Simulation summary

HgZnBr4 [I41/a] was studied in r²SCAN+rVV10 shifted to the HSE06 gap, where its refractive index n (λ → ∞) equals 2.01, its ε_inf equals 4.04, its n at 589 nm equals 2.10, its long-wavelength Δn equals 0.001, its birefringence value (Δn) at λ = 589 nm equals 0.005 and its Abbe number equals 14.
Within r²SCAN+rVV10 shifted to the HSE06 gap, C6H12N2O5S [#2] is found to have a refractive index n (λ → ∞) of 1.68, an ε_inf of 2.81, a n at 589 nm of 1.70, a long-wavelength Δn of 0.207, a birefringence value (Δn) at λ = 589 nm of 0.228 and an Abbe number of 37.
C8H12N2O3 [#2] was studied in r²SCAN+rVV10 shifted to the HSE06 gap, where its refractive index n (λ → ∞) equals 1.75, its ε_inf equals 3.06, its n at 589 nm equals 1.80, its long-wavelength Δn equals 0.374, its birefringence value (Δn) at λ = 589 nm equals 0.431 and its Abbe number equals 19.
Within r²SCAN+U shifted to the HSE06 gap, Ra2NiTe3O12 [#166] is found to have a refractive index n (λ → ∞) of 1.93, an ε_inf of 3.72, a n at 589 nm of 1.97, a long-wavelength Δn of 0.061, a birefringence value (Δn) at λ = 589 nm of 0.068 and an Abbe number of 28.